{"formula": "Ho2Mo3Si4", "sg": "No. 14", "xc": "r2SCAN", "cell volume per atom [Å^3/atom]": 16.6}
{"formula": "CaFeRuB2", "sg": "No. 119", "xc": "r2SCAN", "cell volume per atom [Å^3/atom]": 14.4}
{"formula": "Rb3DyTm2O6", "sg": "No. 12", "xc": "r2SCAN", "cell volume per atom [Å^3/atom]": 16.6}
{"formula": "Rb2Pb2Te2S", "sg": "No. 12", "xc": "r2SCAN+rVV10", "cell volume per atom [Å^3/atom]": 40.0}
{"formula": "FeTa4Se4", "sg": "No. 55", "xc": "r2SCAN+rVV10", "cell volume per atom [Å^3/atom]": 22.2}
{"formula": "CoGe3", "sg": "No. 142", "xc": "r2SCAN", "cell volume per atom [Å^3/atom]": 15.5}
{"formula": "AuBiSb2", "sg": "No. 12", "xc": "r2SCAN+rVV10", "cell volume per atom [Å^3/atom]": 26.8}
{"formula": "Ag2FeInO4", "sg": "No. 164", "xc": "r2SCAN+U", "cell volume per atom [Å^3/atom]": 13.6}
{"formula": "CoNi4Rh2Ir", "sg": "No. 10", "xc": "r2SCAN", "cell volume per atom [Å^3/atom]": 12.1}
{"formula": "AgGaAl2", "sg": "No. 15", "xc": "r2SCAN", "cell volume per atom [Å^3/atom]": 16.6}
{"formula": "InCrSbF6", "sg": "No. 1", "xc": "r2SCAN+U+rVV10", "cell volume per atom [Å^3/atom]": 15.9}
{"formula": "Cu5Au4Ga", "sg": "No. 2", "xc": "r2SCAN", "cell volume per atom [Å^3/atom]": 14.3}